DFT-PBEsol run on AsCaMn [No. 129], pressurized to 4.5 GPa finished: elastic tensor component C13 = 58.76 GPa, elastic tensor component C33 = 123.7 GPa, elastic tensor component C44 = 55.22 GPa, highest spin magnetic moment among all atomic sites = 1.935 μB, Poisson's ratio from the Hill-averaged bulk and shear moduli = 0.257, isotropic aggregate VP = 5.613 km/s
DFT-PBEsol run on Eu₃Pt₄Sc [No. 123] finished: elastic tensor component C13 = 78.51 GPa, elastic tensor component C33 = 149.8 GPa, elastic tensor component C44 = 35.07 GPa, highest spin magnetic moment among all atomic sites = 6.676 μB, Poisson's ratio from the Hill-averaged bulk and shear moduli = 0.350, isotropic aggregate VP = 3.325 km/s
DFT-PBEsol run on CuNi₆Pt [No. 123] finished: elastic tensor component C13 = 188.7 GPa, elastic tensor component C33 = 297.1 GPa, elastic tensor component C44 = 138.3 GPa, highest spin magnetic moment among all atomic sites = 0.607 μB, Poisson's ratio from the Hill-averaged bulk and shear moduli = 0.310, isotropic aggregate VP = 5.603 km/s
DFT-PBEsol run on MnIr4Ge6 [I-42m], on the lattice of MnCo4Ge6 finished: elastic tensor component C13 = 300.9 GPa, elastic tensor component C33 = 464.7 GPa, elastic tensor component C44 = 90.60 GPa, highest spin magnetic moment among all atomic sites = 3.810 μB, Poisson's ratio from the Hill-averaged bulk and shear moduli = 0.400, isotropic aggregate VP = 5.970 km/s
DFT-r2SCAN run on K2AlH5 [P4/mmm] finished: elastic tensor component C13 = 11.66 GPa, elastic tensor component C33 = 66.10 GPa, elastic tensor component C44 = 17.92 GPa, Poisson's ratio from the Hill-averaged bulk and shear moduli = 0.205, isotropic aggregate VP = 5.426 km/s, transverse wave speed cT in a polycrystalline solid = 3.304 km/s
DFT-r2SCAN run on BeMg₃S₂Te₂ [No. 160] finished: elastic tensor component C13 = 30.80 GPa, elastic tensor component C33 = 97.65 GPa, elastic tensor component C44 = 14.84 GPa, Poisson's ratio from the Hill-averaged bulk and shear moduli = 0.324, isotropic aggregate VP = 4.871 km/s, transverse wave speed cT in a polycrystalline solid = 2.485 km/s
r2SCAN+D3(BJ) run on S₂SeY₂ [No. 166] finished: elastic tensor component C13 = 12.75 GPa, elastic tensor component C33 = 36.01 GPa, elastic tensor component C44 = 6.83 GPa, Poisson's ratio from the Hill-averaged bulk and shear moduli = 0.284
DFT-PBEsol run on MgWN2 [P63/mmc] finished: elastic tensor component C13 = 93.99 GPa, elastic tensor component C33 = 539.7 GPa, elastic tensor component C44 = 179.6 GPa, Poisson's ratio from the Hill-averaged bulk and shear moduli = 0.197, isotropic aggregate VP = 7.344 km/s, transverse wave speed cT in a polycrystalline solid = 4.511 km/s
DFT-PBEsol run on BiSSc₂ [No. 166] finished: elastic tensor component C13 = 72.55 GPa, elastic tensor component C33 = 128.2 GPa, elastic tensor component C44 = 62.41 GPa, Poisson's ratio from the Hill-averaged bulk and shear moduli = 0.298, isotropic aggregate VP = 4.567 km/s, transverse wave speed cT in a polycrystalline solid = 2.450 km/s
DFT-r2SCAN run on Ni9ZnSn2 [P4/mmm] finished: elastic tensor component C13 = 153.3 GPa, elastic tensor component C33 = 251.4 GPa, elastic tensor component C44 = 115.5 GPa, highest spin magnetic moment among all atomic sites = 0.587 μB, Poisson's ratio from the Hill-averaged bulk and shear moduli = 0.305, isotropic aggregate VP = 5.604 km/s
DFT-PBEsol run on CoNi₃O₈Sr [No. 166] finished: elastic tensor component C13 = 42.52 GPa, elastic tensor component C33 = 118.8 GPa, elastic tensor component C44 = 21.51 GPa, highest spin magnetic moment among all atomic sites = 0.226 μB, Poisson's ratio from the Hill-averaged bulk and shear moduli = 0.315, isotropic aggregate VP = 5.711 km/s
DFT-PBEsol run on GaTa₂ [No. 139] finished: elastic tensor component C13 = 124.7 GPa, elastic tensor component C33 = 328.3 GPa, elastic tensor component C44 = 95.95 GPa, Poisson's ratio from the Hill-averaged bulk and shear moduli = 0.309
DFT-PBEsol run on AsCsI₆Li₂ [No. 148] finished: elastic tensor component C13 = 4.64 GPa, elastic tensor component C33 = 15.37 GPa, elastic tensor component C44 = 3.61 GPa, Poisson's ratio from the Hill-averaged bulk and shear moduli = 0.269, isotropic aggregate VP = 2.159 km/s, transverse wave speed cT in a polycrystalline solid = 1.214 km/s
DFT-r2SCAN run on Hf2MnPt9 [P4/mmm] finished: elastic tensor component C13 = 193.5 GPa, elastic tensor component C33 = 334.4 GPa, elastic tensor component C44 = 128.3 GPa, highest spin magnetic moment among all atomic sites = 4.288 μB, Poisson's ratio from the Hill-averaged bulk and shear moduli = 0.317, isotropic aggregate VP = 4.426 km/s
DFT-PBEsol run on IO₆PbSc [No. 149] finished: elastic tensor component C13 = 55.63 GPa, elastic tensor component C33 = 96.75 GPa, elastic tensor component C44 = 37.80 GPa, Poisson's ratio from the Hill-averaged bulk and shear moduli = 0.322, isotropic aggregate VP = 4.859 km/s, transverse wave speed cT in a polycrystalline solid = 2.488 km/s
DFT-r2SCAN run on AlNaTe₂ [No. 122] finished: elastic tensor component C13 = 21.88 GPa, elastic tensor component C33 = 21.11 GPa, elastic tensor component C44 = 13.88 GPa, Poisson's ratio from the Hill-averaged bulk and shear moduli = 0.353, isotropic aggregate VP = 3.048 km/s, transverse wave speed cT in a polycrystalline solid = 1.453 km/s
DFT (LDA) run on Li₅PSe [No. 123] finished: elastic tensor component C13 = 27.90 GPa, elastic tensor component C33 = 72.66 GPa, elastic tensor component C44 = 51.13 GPa, Poisson's ratio from the Hill-averaged bulk and shear moduli = 0.169, isotropic aggregate VP = 6.260 km/s, transverse wave speed cT in a polycrystalline solid = 3.950 km/s
DFT-r2SCAN run on GeMnSc [No. 189] finished: elastic tensor component C13 = 61.07 GPa, elastic tensor component C33 = 144.4 GPa, elastic tensor component C44 = 86.74 GPa, highest spin magnetic moment among all atomic sites = 3.787 μB, Poisson's ratio from the Hill-averaged bulk and shear moduli = 0.206, isotropic aggregate VP = 5.636 km/s
DFT-HSE06 run on ScPtPd2 [P4/mmm] finished: elastic tensor component C13 = 132.7 GPa, elastic tensor component C33 = 239.4 GPa, elastic tensor component C44 = 100.2 GPa, Poisson's ratio from the Hill-averaged bulk and shear moduli = 0.311, isotropic aggregate VP = 4.761 km/s, transverse wave speed cT in a polycrystalline solid = 2.495 km/s
rVV10 run on BiInS₃ [No. 160] finished: elastic tensor component C13 = 21.99 GPa, elastic tensor component C33 = 41.81 GPa, elastic tensor component C44 = 10.91 GPa, Poisson's ratio from the Hill-averaged bulk and shear moduli = 0.349
DFT-PBEsol run on InSiP [R3m] finished: elastic tensor component C13 = 37.06 GPa, elastic tensor component C33 = 158.0 GPa, elastic tensor component C44 = 32.49 GPa, Poisson's ratio from the Hill-averaged bulk and shear moduli = 0.271, Vickers hardness HV from an empirical formula = 5.933 GPa, isotropic aggregate VP = 5.514 km/s
DFT-PBEsol run on Mg₆STe₅ [No. 156] finished: elastic tensor component C13 = 28.36 GPa, elastic tensor component C33 = 59.26 GPa, elastic tensor component C44 = 10.12 GPa, median of the energy distribution of optical transitions = 5.043 eV, Poisson's ratio from the Hill-averaged bulk and shear moduli = 0.362, isotropic aggregate VP = 3.871 km/s
DFT-r2SCAN run on HgPbSe [No. 156] finished: elastic tensor component C13 = 15.58 GPa, elastic tensor component C33 = 18.25 GPa, elastic tensor component C44 = 9.00 GPa, Poisson's ratio from the Hill-averaged bulk and shear moduli = 0.325, isotropic aggregate VP = 1.915 km/s, transverse wave speed cT in a polycrystalline solid = 0.976 km/s
DFT-PBEsol run on Ag₂Ba₂O₂Se₂Zn [No. 139] finished: elastic tensor component C13 = 48.79 GPa, elastic tensor component C33 = 80.77 GPa, elastic tensor component C44 = 39.76 GPa, Poisson's ratio from the Hill-averaged bulk and shear moduli = 0.284, isotropic aggregate VP = 4.094 km/s, transverse wave speed cT in a polycrystalline solid = 2.249 km/s
DFT-PBEsol run on Mg₃SSe₂ [No. 156] finished: elastic tensor component C13 = 38.21 GPa, elastic tensor component C33 = 71.01 GPa, elastic tensor component C44 = 14.60 GPa, Poisson's ratio from the Hill-averaged bulk and shear moduli = 0.362, isotropic aggregate VP = 4.942 km/s, transverse wave speed cT in a polycrystalline solid = 2.295 km/s
DFT-PBEsol run on CdLi₂MgSb₂ [No. 115] finished: elastic tensor component C13 = 27.29 GPa, elastic tensor component C33 = 66.96 GPa, elastic tensor component C44 = 29.13 GPa, Poisson's ratio from the Hill-averaged bulk and shear moduli = 0.244, isotropic aggregate VP = 4.059 km/s, transverse wave speed cT in a polycrystalline solid = 2.363 km/s
DFT-PBEsol run on Cd5SeTe4 [I-4] finished: elastic tensor component C13 = 37.77 GPa, elastic tensor component C33 = 54.77 GPa, elastic tensor component C44 = 19.95 GPa, Poisson's ratio from the Hill-averaged bulk and shear moduli = 0.353, isotropic aggregate VP = 3.278 km/s, transverse wave speed cT in a polycrystalline solid = 1.564 km/s
DFT-r2SCAN run on CuHfLa₃S₇ [No. 173] (remark: doubtful: it relaxed to a cell whose proportions differ from the given one's by over 8%) finished: elastic tensor component C13 = 50.40 GPa, elastic tensor component C33 = 58.13 GPa, elastic tensor component C44 = 21.26 GPa, Poisson's ratio from the Hill-averaged bulk and shear moduli = 0.352, isotropic aggregate VP = 3.984 km/s, transverse wave speed cT in a polycrystalline solid = 1.905 km/s
DFT (LDA) run on CuPd₂Sn [No. 123] finished: elastic tensor component C13 = 156.8 GPa, elastic tensor component C33 = 242.4 GPa, elastic tensor component C44 = 68.15 GPa, Poisson's ratio from the Hill-averaged bulk and shear moduli = 0.357, isotropic aggregate VP = 4.822 km/s, transverse wave speed cT in a polycrystalline solid = 2.273 km/s
DFT-r2SCAN run on C₂Ga₄SSe [No. 82], at the lattice parameters of Al₄C₂SSe finished: elastic tensor component C13 = 101.2 GPa, elastic tensor component C33 = 185.7 GPa, elastic tensor component C44 = 97.53 GPa, Poisson's ratio from the Hill-averaged bulk and shear moduli = 0.269, isotropic aggregate VP = 6.399 km/s, transverse wave speed cT in a polycrystalline solid = 3.595 km/s
DFT-r2SCAN run on SnCdS2 [P-3m1] finished: elastic tensor component C13 = 45.82 GPa, elastic tensor component C33 = 141.0 GPa, elastic tensor component C44 = 25.30 GPa, Poisson's ratio from the Hill-averaged bulk and shear moduli = 0.328, isotropic aggregate VP = 4.403 km/s, transverse wave speed cT in a polycrystalline solid = 2.228 km/s
DFT-r2SCAN run on SrPdBr6 [R-3] finished: elastic tensor component C13 = 18.77 GPa, elastic tensor component C33 = 41.26 GPa, elastic tensor component C44 = 11.67 GPa, Poisson's ratio from the Hill-averaged bulk and shear moduli = 0.338, isotropic aggregate VP = 2.817 km/s, transverse wave speed cT in a polycrystalline solid = 1.395 km/s